Computed values

Interstitial Fe in diamond cubic Si [Fd-3m] (charge 0, spin 1, about Td symmetry, nucleus: Si with 4 Si at 2.36 Å, 5.94 Å from the atom with the most spin, mean of 12 alike) was studied in r2SCAN on HSE06 geometries (remark: the isotropic part lacks core polarization), where its isotropic ²⁹Si hyperfine coupling a equals 0.80 MHz and its axial ²⁹Si hyperfine coupling b (A∥ = a + 2b) equals -0.12 MHz.